Calculated properties

alpha-cristobalite SiO<sub>2</sub> (101) surface carrying 4.9 × 10¹⁴ single silanols/cm², band of the Hf-Cl stretch of Cl bonded to Hf (the lower in wavenumber of 2 such; one mode per cell) at the reacting site after the step Si-O-H* + HfCl4 → Si-O-HfCl3* + HCl (earlier: SiCl4 binds at O-H and loses Cl as HCl, then H2O replaces the grafted group's Cl with OH, releasing HCl (three times)), 1.6 nm² surface cell by r²SCAN+rVV10 (remark: not checked against measurements; the product may have lower forms; less sure, as it couples to atoms that were held) → IR intensity per cell from the dynamic dipole normal to the surface 0.7 km/mol